First-principles data

zinc blende Ge0.5Si0.5, Au_Ge
functional: HSE06 hybrid DFT
minimum Au–Si interatomic distance in charge state -2: 2.34 Å
magnitude of the Au displacement from its lattice site for defect charge -2: 0.05 Å

diamond cubic silicon, Au_i
functional: r2SCAN meta-GGA
minimum Au–Si interatomic distance in charge state +1: 2.41 Å
minimum Au–Si interatomic distance in charge state 0: 2.42 Å